Calculated properties

RhO(CHD)(ad) → RhO(ad) + CHD(ad) on rhodium (100) (chd: 1,3-cyclohexadiene) was studied in rev-vdW-DF2, where its Rh–C distance in the transition state, breaking bond equals 3.29 Å, its absolute value of the transition-state imaginary frequency, frozen slab equals 84 cm-1, its Bader charge on the adsorbate in the transition state (net) equals -0.66 e and its zero-point energy correction to the forward activation energy equals -0.01 eV.
the reaction Zr(CH3)2(Cp)* → Zr(CH3)2* + (Cp)* on Si-terminated ZrSi2(021) (axes c < a < b) was studied in rev-vdW-DF2 (remark: this method missed its lab check; only an estimate, as no saddle converged), where its barrier height from the adsorbed reactant to the transition state equals 1.96 eV.
An O atom (neighbours Ga at 1.83 Å (which has 4 O), Ga at 1.85 Å (4 O); 3.94 Å from the defect) at an O vacancy holding one H (charge -1; as H on metal; the missing O was bonded to 3 Ga; nearest metals Ga at 1.4 Å, Ga at 1.7 Å, Ga at 2.1 Å, Ga at 3.1 Å and Ga at 3.5 Å) in am-Ga2O3 was studied in HSE06 ΔSCF on r2SCAN geometries (remark: not checked against measurements; a learned potential made the glass; metals trap two of the electrons; without the cell's charged background, about 0.2 eV higher per unit of positive charge), where its O 1s core-level shift (CLS) from the mean O binding energy in the pristine film equals -0.52 eV.
Within HSE06 on r2SCAN+rVV10 geometries, AlN, layered hexagonal, buckling suppressed by constraint, cation-site dopants Zn (8.33%) and Zr (8.33%) (clamped to the wurtzite phase's (0001) plane at +3% biaxial strain, one quasi-random Al40Zn4Zr4N48 cell) (remark: this method missed its lab check) is found to have a calculated band gap Eg (counting any defect levels) of 3.00 eV.
Within r2SCAN ΔSCF on r2SCAN+rVV10 geometries, a surface F atom (bonded to 2 Al; 1.4 Å below the adsorbate-free surface's top heavy atom) beside reacted HfCl4 (split into Cl3Hf (on F) and Cl (on Al)) on fluorinated α-Al2O3(1-102) with 8.2 terminal F and 8.2 μ-F per square nanometre (coverage 0.82 per nm²) (remark: its lab check passed, but had no case like this; the surface is metastable, as it has a lower form; other products may be lower) is found to have a binding energy Eb of the fluorine 1s level with respect to the vacuum level of the surface without adsorbates (calibrated to one measured line) of 695.32 eV.
an O vacancy with added NH near the interface of amorphous HfO2 on monolayer WS2 (1.1 Å into the amorphous HfO2 from interface 1) was studied in r2SCAN+rVV10 (remark: one site in one model; the defect moves or rebonds away from this site; a lower structure may be missing; not checked against measurements), where its passivation reaction energy (negative if exothermic) exchanging atoms with N2 molecules and H2 molecules (Fermi level at mid-gap of monolayer WS2) equals 0.43 eV and its passivation reaction energy (negative if exothermic) from NH3, releasing H2 (Fermi level at mid-gap of monolayer WS2) equals 1.42 eV.
gaseous iPr-fmd (name: the neutral radical of the N,N'-diisopropylformamidinato ligand) was studied in G0W0@ωB97X-D3(BJ)//ωB97X-D3(BJ) (remark: not checked against measurements), where its vertical ionization energy from occupied level 7 (counted from the HOMO, degenerate levels as one) equals 12.2 eV, its vertical ionization energy from occupied level 8 (counted from the HOMO, degenerate levels as one) equals 12.4 eV, its vertical ionization energy from occupied level 9 (counted from the HOMO, degenerate levels as one) equals 12.8 eV, its vertical ionization energy from occupied level 10 (counted from the HOMO, degenerate levels as one) equals 13.3 eV, its vertical ionization energy from occupied level 11 (counted from the HOMO, degenerate levels as one) equals 13.7 eV and its vertical ionization energy from occupied level 12 (counted from the HOMO, degenerate levels as one) equals 13.9 eV.
the aqueous cleavage of the In-As bond of In(OH)2(H2O)-AsH2 (a cluster model of InAs) by water (6 further explicit waters, in pure water, hydrolysis) was studied in r2SCAN-D4/SMD//B3LYP-D4 (remark: this method missed its lab check; the metal has fewer neighbors than in many solids, so may react far more easily than its film; the metal may hold too few waters; ωB97M-V's barriers on metals are below measured ones), where its Δ‡G at 25 °C (greatest increase from the reactants or any preceding local minimum) equals 91.7 kJ mol⁻¹ and its base-10 logarithm of the per-bond Eyring rate (s⁻¹) in neat water at 25 °C equals -3.3.
The reaction O-GaCl2* + H2O → O-GaCl(OH)* + HCl (co-reactant's ligand exchange; following O-H* + GaCl3 → O-GaCl2* + HCl; the grafted Ga is bonded to one O and one OH of the surface) on hydroxylated wurtzite ZnO(0001) with 5.6×10¹⁴ cm⁻² bridging OH groups (1.08 nm² cell) was studied in r2SCAN+rVV10 (remark: the polar slab has an unscreened field; the reference surface relaxed to a lower form; the saddle covers only part of the step), where its net charge of the reacting Ga atom from Bader analysis of the transition state equals 1.79 e and its net charge of the reacting Cl atom from Bader analysis of the transition state equals -0.63 e.
the aqueous-phase reaction of two molecules of HF with the low-k SiCOH model cluster Si(OSiH3)2(OH)–CH3 that breaks the Si–C bond (3 further explicit waters, etchant at 1 mol/L, its parts already together, associative path) was studied in r2SCAN-D4/SMD//B3LYP-D4 (remark: this method missed its lab check), where its Δ‡G at 25 °C (greatest increase from the reactants or any preceding local minimum) equals 155.1 kJ mol⁻¹ and its log10 of the pseudo-first-order Eyring rate constant per bond in s⁻¹ at 25 °C and 1 mol/L preassociated etchant equals -14.4.
The reaction Sn (adatom) + Si (top layer) → Sn (top layer) + Si (adatom) (an adatom's exchange into the top layer) on clean Si0.75Ge0.25(001)-(2×1) surface of a layer commensurate with the silicon lattice (−1.0% in-plane strain) (2.36 nm² cell) was studied in transition-state theory on RPBE//r2SCAN+rVV10 (remark: not checked against measurements; a spin crossing wasn't calculated; its electronic state is in doubt; one random arrangement of the alloy; this method's largest rise lies between other states), where its log10(k/s⁻¹) at 400 °C equals 2.8, its log10(k/s⁻¹) at 600 °C equals 5.1, its log10(k/s⁻¹) at 800 °C equals 6.5 and its log10(k/s⁻¹) at 1000 °C equals 7.5.
A C atom (bonded to H, 2 C and Mg) of adsorbed MgCp2 (with a ligand detached from its metal) on clean β-Si3N4(0001) surface (coverage 0.67 per nm²) was studied in r2SCAN on r2SCAN+rVV10 geometries (remark: the surface is metastable, as it has a lower form; partly dissociated, with a bond stretched by over 18%; at best metastable, as a reacted form is lower), where its Q_Bader of C (ground state) equals -0.13 e.
Within PBEsol (partly with r2SCAN force constants) + T-matrix and Boltzmann transport, substitutional titanium on the gallium site in zincblende GaAs (charge -1, 2 unpaired electrons, no free-carrier scattering, 1e20 defects/cm³, 300 K, relaxation-time approximation) (remark: the same calculation in r2SCAN missed its lab check on dopants that give free carriers; the defect's scattering is probably a little low; leaves out scattering by the defect's spin or reorientation; from a small supercell, whose images affect the defect strongly; the force constants are rough; sensitive to a small gap between the defect's levels) is found to have a cut-off frequency below which phonon modes account for 50% of the lattice heat conduction of 1.4 THz and a phonon mean free path at 50% cumulative thermal conductivity of 130 nm.
Within DFT (PBEsol), AlV2C (space group #194) (MAX-phase structure, in shear on (0001) along [1-100], other stresses relaxed) is found to have a Cauchy shear stress τ under 12.2% shear deformation of 13.9 GPa, a Cauchy shear stress τ under 12.7% shear deformation of 13.7 GPa, a Cauchy shear stress τ under 13.1% shear deformation of 13.3 GPa and a Cauchy shear stress τ under 14% shear deformation of 11.9 GPa.
Within r2SCAN meta-GGA, an indium-on-arsenic antisite in CuAu-I ordered In0.5Ga0.5As (space group #115) (an ordered alloy, in its lowest form at each charge) (remark: the spin is unsure; not checked against measurements) is found to have an Ω_rel for q = +1 with EF at the valence-band maximum of 15.1 Å³, a trace of the relaxation volume tensor for q = +1, EF at the CBM of 30.5 Å³, a formation energy shift per percent of tensile biaxial (001) strain, q = +1, at EF = EV of -68 meV/%, a min. dE_f/dε over orientations (uniaxial stress ∥ [100], tetragonal cell, tensile ε > 0, q = +1, EF = E_VBM) of -112 meV/% and a maximum strain derivative of the defect formation energy over orientations, uniaxial tension along [100] of the tetragonal cell, charge state +1, Fermi level at the VBM of 45 meV/%.
Vacancy-mediated fluorine diffusion on the oxygen sublattice in baddeleyite (ZrO2) (path: the lowest for long-range travel within one plane, charge +1) was studied in DD-r2SCAN (remark: not checked against measurements), where its migration energy ΔEm equals 2.70 eV.
an N vacancy with added H near the interface of Al2SiO5 on GaN(0001) (1.5 Å into the GaN from interface 1, the Ga face, (0001), of GaN against Al2SiO5) was studied in HSE06 hybrid DFT (remark: one site in one model; its depth differs with its charge), where its integrated spin density in charge state -1 equals 1 Bohr magnetons, its H–Ga bond length, the shortest bond of the H atom, in charge state -1 equals 1.615 Å, its IAO charge of the H atom, charge state -1 equals -0.13 e and its maximum Hirshfeld spin moment on a single atom (Ga), charge state -1 equals 0.24 Bohr magnetons.
Within HSE06 hybrid DFT, Ga-on-Si substitution near the Si3N4/polar Al0.25Ga0.75N interfaces (5.6 Å into the amorphous Si3N4 from interface 1, the metal face, (0001), of Al0.25Ga0.75N against Si3N4, at a site bonded to 4 N) (remark: one site in one model; this method missed its lab check) is found to have an isotropic HFCC (14N) of the atom with the largest spin population, charge state 0 of 62.1 MHz.
Within RPBE//rev-vdW-DF2, the reaction CH3NH2* → CH3NH* + H* on Al/Cu-terminated θ-CuAl2(101) is found to have a barrier height from the adsorbed reactant to the transition state of 1.12 eV and an apparent activation barrier, referenced to the gas-phase reactant of 0.56 eV.
Within rev-vdW-DF2, an ordered monolayer of the carboxylic acid C13H26O2 (R-COOH → RCOO* + H*, R = dodecyl, H* on a surface anion) on bare MgO(100) (3.79 molecules per nm², 1 per cell) (remark: this kind of calculation missed its lab check; such tilts were far too large) is found to have a cant angle of the chains from the surface normal of 48 deg.
Within HSE06 on r2SCAN+rVV10 geometries, rock-salt Al0.75Sc0.25N co-doped with 8.33 at.% Zn and 8.33 at.% Hf (cation basis) (stress-free, one quasi-random Al28Sc12Hf4Zn4N48 cell) (remark: the same calculation in r2SCAN+rVV10 missed its lab check) is found to have a relative energy (wurtzite phase = 0) of 114.1 meV per formula unit.
An O atom (bonded to 1 In, 1 Ga and 2 Zn; 2.96 Å from the defect) at an O vacancy holding two H (charge 0; as two H on metals; the missing O was bonded to 3 Ga; nearest metals Ga at 2.1 Å, Ga at 2.3 Å, Ga at 2.9 Å, Zn at 3.0 Å and Ga at 3.2 Å) in In-Ga-Zn oxide (amorphous, 1:4:1 metal atomic ratio) was studied in LAK on r2SCAN geometries (remark: such values missed their lab check; a learned potential made the glass; includes a lasting rearrangement of the glass; the sign means little, as η is near 1), where its ¹⁷O C_Q equals 2.49 MHz.
the reaction Co(acac)2* → Co(acac)* + acac* on Si-terminated CoSi2(111) precovered with 2.7 acac per nm² (1.49 nm² cell, acac: acetylacetonate) was studied in rev-vdW-DF2 (remark: this method missed its lab check on clean surfaces' barriers; an adsorbed state may be short-lived; the barrier may be far too high, as the path may not begin at the reactant's lowest pose; the layer rearranges into a higher form than its reference, and a lower one may exist; the search may have missed a lower arrangement of the layer), where its barrier height from the adsorbed reactant to the transition state equals 1.63 eV.
The band of the symmetric C-H stretch of CH2 bonded to C and N (one mode per cell) at the reacting site after the step (O)2Hf(NEtMe)2* + H2O → (O)2Hf(NEtMe)(OH)* + HNEtMe (earlier: Hf(NEtMe)4 binds at O-H and loses NEtMe as HNEtMe, then the grafted group loses NEtMe as HNEtMe to another O-H) on SiO2 (amorphous, surface OH: 4.1 nm⁻²) (1.5 nm² cell) was studied in DFT (PBEsol) (remark: one small patch, and a learned potential made the glass; the product may have lower forms), where its average length of the stretching bonds equals 1.110 Å.
Within PBEsol on HSE06 geometries, substitutional iron on the silicon site in zincblende Si0.5Ge0.5 (space group #216) (an ordered alloy, charge 0, spin 2, about C3v symmetry, nucleus: Ge with 3 Si at 2.39 to 2.40 Å and 1 Fe at 2.47 Å, 2.47 Å from the atom with the most spin) (remark: not a gapped ground state in this method) is found to have a spin density integrated over the atom's Voronoi cell of -0.002 electrons.
Within r2SCAN meta-GGA, substitutional yttrium on the germanium site in hexagonal GeO2 (net spin 2 μB at charge +1 and 1 μB at charge 0) (remark: it has rearranged away from the named sites; the same atoms are lower as another defect; the spin is unsure; from an extrapolated curve; such values missed their lab check) is found to have a Franck–Condon energy EFC in final charge state +1, from the ground-state geometry of initial charge state 0 of 1.32 eV and a Huang–Rhys factor in charge state +1, starting from the geometry of charge state 0 of 65.
Within r2SCAN meta-GGA, the hydrogen–silver complex (H_i–Ag_Cd) in zincblende CdTe (charge 0, atom: Te with 1 Ag at 2.72 Å and 3 Cd at 2.81 to 2.82 Å, 2.7 Å from the defect) is found to have a QTAIM atomic charge of Te in the ground state of -0.53 e and a Δq_Bader(Te) relative to the pristine bulk of 0.07 e.
Y-substituted m-phase HfO2 (P21/c) with an Y cation fraction of 12.5% and a compensating O-vacancy fraction of 3.12% (clamped to the polar phase's (001) plane at -2% biaxial strain, in its own lowest orientation, one quasi-random Hf28Y4O62 cell) was studied in r2SCAN+rVV10 (remark: not checked against measurements), where its energy referenced to the polar Pca21 film equals -4.7 meV per formula unit.
Within r2SCAN+rVV10, the etch step (*Ge)GeF3 + Br2(g) → *GeBr + GeBrF3(g) (Br2 breaking the last Ge-Ge back bond; once the site has reacted with 2 F2) on F-terminated Ge(111) with one F per top-layer Ge atom (1.25 nm² cell) (remark: an adsorbed atom starts beneath the surface) is found to have a ZPE contribution to the adsorption energy of the unreacted adsorbed state of 0.02 eV and a zero-point energy correction to the reaction energy, from separated reactants to separated products of 0.01 eV.
The reaction As-Se + HCl → As-Cl + H-Se of one molecule with one As-Se bond in As2Se3 in non-crystalline form (at one 2.43 Å bond picked for a low transition state and for a low product, with the attacked As bonded to 3 Se, and the leaving Se to 2 As at an angle of 88° to the bond) was studied in transition-state theory on r2SCAN+rVV10 (remark: not checked against measurements; a learned potential made the glass; the highest of 2 saddles; a higher saddle may lie on the way; no tunnelling or back reaction), where its log10 of the frequency factor in s⁻¹ at 25 °C, zero-point term included equals 13.4, its log10 of the rate constant in s⁻¹ from the pre-reaction complex at 400 °C equals 9.3, its log₁₀ k_eff (effective rate per bond in s⁻¹, equilibrium with 1 bar gas, 400 °C) equals 2.7, its log10 of the frequency factor in s⁻¹ at 400 °C, zero-point term included equals 13.0, its log10 of the rate constant in s⁻¹ from the pre-reaction complex at 900 °C equals 10.8 and its log₁₀ k_eff (effective rate per bond in s⁻¹, equilibrium with 1 bar gas, 900 °C) equals 4.3.
the surface step WOF4* + H* → WOF3* + HF* on the Si-terminated (112) surface of tetragonal WSi2 with 7.2 pre-adsorbed H per nm² (1.24 nm² cell) was studied in optB88-vdW//rev-vdW-DF2 (remark: the same calculation in rev-vdW-DF2 missed its lab check on clean surfaces' barriers; the layer rearranges into a higher form than its reference, and a lower one may exist), where its reaction barrier referenced to the separately adsorbed reactants equals 1.51 eV.
Within HISS, the silicon–magnesium complex (Si_C–Mg_Si) in 4H-SiC (on the hexagonal site of Si and the quasi-cubic site of C, net spin 1 μB at charge +1 and 0 μB at charge 0, in a metastable form at charge 0) (remark: it has rearranged away from the named sites; one charge is never the lowest (negative U); such barriers missed their lab check, and real ones can be far lower) is found to have a ΔEb for electron capture, q = +1 (classical, from potential energy curves along the configuration coordinate) of 1.79 eV and a Marcus electron-capture barrier, q = +1 of 1.13 eV.